DFT results

- Er-doped m-Hf0.5Zr0.5O2 (P21/c), 6.25 cat% Er, with 1.56% compensating O vacancies, coherent with the (001) plane of the polar phase at -2% biaxial strain, in its own most stable orientation, one SQS supercell (Hf15Zr15Er2O63): r²SCAN+rVV10 mean BEC of Er 3.88 e, mean BEC of Hf 5.15 e, mean BEC of Zr 5.24 e, mean BEC of O -2.60 e
- monoclinic (P21/c) HfO2 with Er on 6.25% of the cation sites and compensating vacancies on 1.56% of the O sites, clamped to the polar phase's (111) plane at 0% biaxial strain, in its own lowest orientation, one quasi-random Hf30Er2O63 cell: r²SCAN+rVV10 (remark: the monoclinic phase is strongly distorted) mean BEC of Er 3.88 e, mean BEC of Hf 5.16 e, mean BEC of O -2.58 e